First-principles data

Q: What does WC give for Pb substituting for Nb (site 5 of 5) in Ta3Nb5N8 (Pm) (10% Pb)?
A: The mean density of states in a window of roughly ±0.4 eV centred on EF is 0.225 states/eV per atom.

Task: estimate the PBEsol result for trigonal TiTaNb₂N₄ (P3m1, #156) (at a (0001) biaxial strain of +1.5%).
Answer: mean density of states in a window of roughly ±0.4 eV centred on EF 0.319 states/eV per atom

Q: What does vdW-DF-cx give for orthorhombic RuCu₂Al₆ (Cmmm, #65)?
A: The mean density of states in a window of roughly ±0.4 eV centred on EF is 0.439 states/eV per atom.

Q: What does PBE+D3 give for the V_Na (q = 0) defect in rhombohedral Na₂Li₄InSb (R3̄m, #166) (32-atom simulation cell)?
A: The mean density of states in a window of roughly ±0.4 eV centred on EF is 0.337 states/eV per atom.

Q: What does revPBE give for the Zr_Ti (q = 0) defect (site 1 of 2) in orthorhombic ordered Zr₀.₂₅Ti₀.₇₅Si₂ (Amm2, #38) (36-atom simulation cell)?
A: The mean density of states in a window of roughly ±0.4 eV centred on EF is 0.279 states/eV per atom.

Task: estimate the PBEsol result for the V_Nb (q = 0) defect (site 1 of 3) in monoclinic HfTa₂Nb₃N₆ (Pm, #6) (24-atom simulation cell).
Answer: mean density of states in a window of roughly ±0.4 eV centred on EF 0.273 states/eV per atom

Task: estimate the LDA result for the Inᵢ (q = 0) defect in cubic CuIn₂O₄ (Fd3̄m, #227) (28-atom simulation cell) (remark: doubtful).
Answer: mean density of states in a window of roughly ±0.4 eV centred on EF 0.215 states/eV per atom and spin polarisation of the electronic states near the Fermi level -51.70 %

Q: What does PBE give for Cu substituting for Al in TaAl3 (Pm-3m) (1 in 24)?
A: The mean density of states in a window of roughly ±0.4 eV centred on EF is 0.545 states/eV per atom.

Q: What does PBE+D3(BJ) give for a neutral Li interstitial in NbWS4 (P-6m2) (24-atom cell) (remark: doubtful)?
A: The mean density of states in a window of roughly ±0.4 eV centred on EF is 0.284 states/eV per atom.

Task: estimate the PBEsol result for tetragonal Ta₂WRu (P4/mmm, #123).
Answer: mean density of states in a window of roughly ±0.4 eV centred on EF 0.539 states/eV per atom

Q: What does PBEsol give for W2NbCrN4 (P3m1)?
A: The mean density of states in a window of roughly ±0.4 eV centred on EF is 0.474 states/eV per atom.

Q: What does LDA give for monoclinic ordered Mo₀.₂₅W₀.₇₅Te₂ (Pm, #6)?
A: The mean density of states in a window of roughly ±0.4 eV centred on EF is 0.305 states/eV per atom.